DFT results

When Ca<sub>2</sub>CN<sub>2</sub>H<sub>2</sub> (space group No. 164) is calculated with rev-vdW-DF2, the hole mass (harmonic mean over directions) is 1.455 m_e, the shear modulus (Hill average) is 16.19 GPa, the Young's modulus (Hill average) is 44.47 GPa, the elastic constant C11 is 93.63 GPa and the elastic constant C12 is 30.48 GPa. When BaPdCl<sub>6</sub> (space group No. 166) is calculated with r²SCAN+D3(BJ), the hole mass (harmonic mean over directions) is 1.486 m_e.